Computed values

Crystal & Space group & Case & Functional & Remark & Result \\
\hline
Sr$_3$Al$_2$P$_4$ (strontium aluminum phosphide) & #15 & lithium at the strontium position, Wyckoff 4e, x = 0, y = 0.1, z = 0.25 & DD-RSH-CAM & - & (+/-) transition level above the valence band 0.57 eV; (+/-) transition level below the conduction band 1.61 eV \\
PtSi$_3$As$_2$ & #1 & selenium at the arsenic position, at (0.44, 0.69, 0.31), Wyckoff 1a & r²SCAN with HSE06 band edges & further charges may be stable & (+/0) donor level above the valence band 0.75 eV; (+/0) donor level below the conduction band 0.01 eV \\
m-hafnia & - & silicon-sulfur pair (Si$_{Hf}$–S$_{O}$) & r²SCAN & the host may rearrange around S_O–Si_Hf(+8); S_O–Si_Hf(+8) may not be converged; a level of S_O–Si_Hf may be missing & metastable (8+/7+) transition level above the valence band 0.84 eV \\
tin tetraborate & #31 & boron vacancy, Wyck. 4b, frac. coords. 0.25 0.82 0.91 & r²SCAN with HSE06 band edges & further charges may be stable & number of unpaired spins in charge state 0 1; number of unpaired spins in charge state -1 2; number of unpaired spins in charge state -2 1; number of unpaired spins in charge state -3 0.00 \\